First-principles data

CrNb (Pm-3m), at the lattice parameters of TiNb by r2SCAN+SOC -> calculated band gap 0.00 eV
Nb5Ga (P2/m), -0.75% uniaxial strain along [100] by GGA-PBEsol (remark: doubtful: it relaxed to a cell whose proportions differ from the given one's by over 8%; without LO-TO splitting) -> highest optical phonon frequency at Γ 244 cm⁻¹
CrAg₃S₄ (P-43m), at the lattice parameters of CrAg₃Se₄ by r²SCAN -> lowest Γ-point phonon frequency excluding acoustic modes (imaginary reported as negative) 38.54 cm⁻¹
VZn₂ (P6/mmm) by GGA-PBEsol (remark: not the ground state; doubtful) -> heat of formation 0.07 eV atom⁻¹
tungsten triselenide (WSe₃) (Pm-3m) by r²SCAN (remark: without LO-TO splitting) -> highest optical phonon frequency at Γ 223 cm⁻¹
KBaAs (F-43m) by GGA-PBEsol -> heat of formation -0.76 eV atom⁻¹
silicon phosphide (SiP) (P-3m1), (0001) biaxial strain, ε = -1% by r2SCAN+D3(BJ) -> energy difference ΔE with respect to the unstrained lattice 2.777 meV per atom, ⟨σ∥⟩ (tension positive) -2.177 GPa
fergusonite LuNbO4 (C2/c), +1.6% uniaxial strain along [100] by GGA-PBEsol -> static dielectric constant ε0 21.9; vs observed: unstrained LuNbO4 (C2/c): static permittivity 17.4 (ceramic, microwave frequency (GHz))